{"formula": "amorphous Y0.5Zr0.5O1.27N0.32 on GaN", "xc": "r2SCAN with hybrid band edges", "remark": "a learned potential made the glass", "hole barrier [eV]": 0.112}
{"formula": "Au3Re on amorphous SiO2", "xc": "r2SCAN with HSE06 band edges", "remark": "a learned potential made the glass; doubtful", "hole barrier [eV]": 4.548}
{"formula": "crystalline Ni gate electrode on a-Al2O3, with 7 interfacial O atoms per nm²", "xc": "r2SCAN with HSE06 band edges", "remark": "a learned potential made the glass; doubtful", "hole barrier [eV]": 2.057}
{"formula": "a-Y0.9La0.1O1.5/4H-SiC stack", "xc": "r2SCAN with hybrid band edges", "remark": "a learned potential made the glass", "hole barrier [eV]": 2.512}
{"formula": "Y3Nb gate electrode on a-HfO2", "xc": "r2SCAN with HSE06 band edges", "remark": "a learned potential made the glass; doubtful", "hole barrier [eV]": 4.674}
{"formula": "crystalline AgCd gate electrode on a-HfSiO4", "xc": "r2SCAN with HSE06 band edges", "remark": "a learned potential made the glass; doubtful", "hole barrier [eV]": 4.325}
{"formula": "Pt(100) contact to BiOBr monolayer", "xc": "r2SCAN+rVV10 with HSE06 band edges", "remark": "this method failed a lab check: a barrier's change between two contacts, against spectra", "hole barrier [eV]": 3.276}
{"formula": "amorphous Nb0.8Mg0.2O1.6N0.4 on GaN", "xc": "r2SCAN with hybrid band edges", "remark": "a learned potential made the glass", "hole barrier [eV]": 0.242}
{"formula": "amorphous Ti0.6Hf0.4O2 on 4H-SiC", "xc": "r2SCAN with hybrid band edges", "remark": "a learned potential made the glass", "hole barrier [eV]": 1.853}
{"formula": "crystalline AlIr gate electrode on a-HfO2", "xc": "r2SCAN with HSE06 band edges", "remark": "a learned potential made the glass; doubtful", "hole barrier [eV]": 3.881}
{"formula": "crystalline NiW gate electrode on a-HfSiO4, with 4.5 interfacial O atoms per nm²", "xc": "r2SCAN with HSE06 band edges", "remark": "a learned potential made the glass; doubtful", "hole barrier [eV]": 3.715}
{"formula": "Ba3Ni on amorphous SiO2", "xc": "r2SCAN with HSE06 band edges", "remark": "a learned potential made the glass; doubtful", "hole barrier [eV]": 6.537}
{"formula": "Mo(100) contact to BiOCl monolayer", "xc": "r2SCAN+rVV10 with HSE06 band edges", "remark": "this method failed a lab check: a barrier's change between two contacts, against spectra", "hole barrier [eV]": 4.066}
{"formula": "crystalline Ru gate electrode on a-HfSiO4, with 7 interfacial O atoms per nm²", "xc": "r2SCAN with HSE06 band edges", "remark": "a learned potential made the glass; doubtful", "hole barrier [eV]": 2.936}
{"formula": "NiPt gate electrode on a-ZrO2", "xc": "r2SCAN with HSE06 band edges", "remark": "a learned potential made the glass; doubtful", "hole barrier [eV]": 3.084}
{"formula": "largely disordered Al gate electrode on a-HfO2, with 4.5 interfacial O atoms per nm²", "xc": "r2SCAN with HSE06 band edges", "remark": "a learned potential made the glass; doubtful", "hole barrier [eV]": 4.403}